Calculated properties

| Formula | Space group | Functional | Formation energy from the elements [eV/atom] |
|---|---|---|---|
| Ti6C5H | No. 12 | r²SCAN | -0.98 |
| KCdAs | No. 129 | r²SCAN | -0.56 |
| Na3SbTe3 | No. 198 | r²SCAN+rVV10 | -0.78 |
| Ag2HgSe2 | No. 12 | r²SCAN+rVV10 | -0.15 |